Simulation summary

According to ωB97X-D3(BJ), the gas-phase protolysis MoCl4 + H2O2 → Mo(OOH)Cl3 + HCl has a d(Mo-Cl) for the reacting bond of reactant 1 of 2.22 angstrom, a Mayer bond order (MBO) of the reactive Mo–Cl bond in the first reactant of 1.12, a Mo partial charge in the first reactant (Hirshfeld scheme) of 0.61 e, a reacting H-O bond distance in reactant 2 of 0.97 angstrom and a Mayer bond order of the reacting H-O bond in the second reactant of 0.98.
According to ωB97X-D3(BJ), the bimolecular gas-phase exchange MoH2Cl2 + SiH4 → MoH3Cl + SiH3Cl has a d(Mo-Cl) for the reacting bond of reactant 1 of 2.23 angstrom, a Mayer bond order (MBO) of the reactive Mo–Cl bond in the first reactant of 1.09, a Mo partial charge in the first reactant (Hirshfeld scheme) of 0.56 e, a reacting Si-H bond distance in reactant 2 of 1.48 angstrom, a Mayer bond order of the reacting Si-H bond in the second reactant of 0.96 and a Hirshfeld (stockholder) charge of silicon in the second reactant of 0.29 e.
According to ωB97X-D3(BJ), the gas-phase protolysis MoO2(acac)2 + HCl → MoO2(acac)Cl + Hacac (Hacac: acetylacetone (enol), acac: acetylacetonate) has a new Mo–Cl bond length in the first product of 2.30 angstrom, a Mo–Cl Mayer bond order in the first product (new bond) of 0.99, a first product's Hirshfeld charge on molybdenum of 0.92 e, a r_H–O (new bond in product 2) of 1.01 angstrom and a Mayer bond order (MBO) of the newly formed H–O bond in the second product of 0.86.
According to ωB97X-D3(BJ), the transition state of the gas-phase ligand exchange MoCl5 + Al(N(CH3)2)3 → Mo(N(CH3)2)Cl4 + Al(N(CH3)2)2Cl (doublet path, step 2 of 2) has a Mo–Cl distance (bond broken in the reaction) of 3.26 angstrom, a Mayer bond order of the Mo–Cl bond broken in the reaction of 0.20, an Al–N distance (bond broken in the reaction) of 2.11 angstrom, a Mayer bond order of the Al–N bond broken in the reaction of 0.40, a d(Mo–N) for the bond formed by the reaction of 2.01 angstrom and a bond order (Mayer) of the Mo–N bond formed on going from reactants to products of 0.83.